Calculated properties

According to hybrid DFT (HSE06), YScO3 in Pmn21 has a cell volume per atom of 11.6 Å^3/atom.
At the LAK level, tetragonal Mg3Y4Ga in P4/mmm shows an electronic density of states near the Fermi level (within about 0.2 eV) of 0.786 states/eV per atom.